- amorphous Zr36La28Y19Hf17 oxide: r2SCAN+rVV10 (remark: a learned potential made the glass) mass density (ρ) 6.337 g cm⁻³, E-modulus 119 GPa, average coordination number of the cations 6.57, bond length averaged over all bonds 2.271 Å, formation energy -3.75 eV per atom